DFT results

SrPd2Ga(10-10) slab [P6_3/mmc, No. 194], 3.8 Å film
functional: PBEsol
electron work function: 2.99 eV

Ni4Au2Si7(001) slab [C2/m, No. 12], 14.9 Å film
functional: r2SCAN+SOC
electron work function: 4.92 eV

Ba2SrReO6(010) slab [C2/m, No. 12], 8.9 Å film
functional: HSE03
electron work function: 2.60 eV

La3RhPt2Sn3(10-10) slab [P-62m, No. 189], 13.1 Å film
functional: HSE06
electron work function: 2.74 eV

Ta3Au2(001) slab [I4/mmm, No. 139], 22.8 Å film
functional: r2SCAN
electron work function: 4.90 eV

LaIrGe [P63/mmc], (11-20) surface, 6.4 Å film
functional: PBEsol
electron work function: 3.61 eV

MoRu3Al2 [P4/mmm], (110) surface, 6.3 Å film
functional: LDA
electron work function: 4.85 eV

InSbTe2, S substituting for Te (5-fold site) in a sheet, 1 in 16
functional: WC
remark: doubtful
electron work function: 4.04 eV

MgFe4Sn6(100) slab [I-42m, No. 121], 9.8 Å film
functional: HSE06
electron work function: 4.19 eV

Co4Cu3(11-20) slab [R-3m, No. 166], 4.9 Å film
functional: r2SCAN
electron work function: 4.46 eV

SnSeTe(100) slab [C2/m, No. 12], 11.6 Å film
functional: HSE06
remark: doubtful: the cell's symmetry or starting geometry may have kept it from a lower structure
electron work function: 4.90 eV

CoNiCu3(11-20) slab [R3m, No. 160], 6.2 Å film
functional: SOGGA
electron work function: 4.46 eV

rock-salt NdP(001) slab, 5.8 Å film
functional: LDA+U+SOC
electron work function: 3.68 eV

TaPt2 [I4/mmm], (001) surface, 16.8 Å film
functional: LDA
electron work function: 5.67 eV

HfPdAgIn(110) slab [F-43m, No. 216], 9.3 Å film
functional: MGGAC
electron work function: 4.48 eV

IrRhZn4Si2 [P-6m2], (11-20) surface, 10.1 Å film
functional: HSE06
remark: doubtful: the cell's symmetry or starting geometry may have kept it from a lower structure
electron work function: 4.80 eV

Mg6La2Ge3, (10-10) film, about 7 Å thick (on the ordered crystal's own axes), with Sn for the outermost Ge
functional: PBEsol
electron work function: 3.83 eV

SrSn4 [Cmcm], (110) surface, 9.1 Å film
functional: PBEsol
electron work function: 3.31 eV

NbNiGe(001) slab [I4/mmm, No. 139], 12.9 Å film
functional: HSE06
electron work function: 3.23 eV

MnGaSn(001) slab [I4/mmm, No. 139], 6.1 Å film
functional: PBEsol+SOC
electron work function: 4.66 eV

Au2Ga2Sn(0001) slab [P6_3/mmc, No. 194], 6.4 Å film
functional: rev-vdW-DF2
remark: doubtful
electron work function: 4.45 eV

RuB [P-6m2], (11-20) surface, 8.5 Å film
functional: r2SCAN+SOC
electron work function: 4.27 eV

Nb3MoCN2(100) slab [Immm, No. 71], 4.4 Å film
functional: PBEsol
electron work function: 3.49 eV

MgTiAuAg [F-43m], (110) surface, 9.1 Å film
functional: PBEsol
electron work function: 4.15 eV

TiNi4(110) slab [I4/m, No. 87], 11.9 Å film
functional: PBEsol
electron work function: 4.57 eV

TiW4(100) slab [I4/m, No. 87], 10.6 Å film
functional: r2SCAN
electron work function: 4.41 eV

TiPt4(100) slab [Imma, No. 74], 7.9 Å film
functional: HISS
electron work function: 4.88 eV

Pd4AgSn(100) slab [C2/m, No. 12], 16.8 Å film
functional: r2SCAN
electron work function: 4.45 eV

Zr2AlN(11-20) slab [R-3m, No. 166], 4.8 Å film
functional: optB88-vdW
electron work function: 3.13 eV

Pt3Ag7, (110) film, about 9 Å thick ({111} on the underlying cubic axes), with Cu for the outermost Ag
functional: PBEsol
electron work function: 5.05 eV

MgHfZn, (100) film, about 8 Å thick, with In for the outermost Mg
functional: HSE12s
remark: doubtful: this k-mesh is coarse for a metal
electron work function: 4.01 eV

ZrAuGa(010) slab [Pnma, No. 62], 8.0 Å film
functional: N12
electron work function: 3.89 eV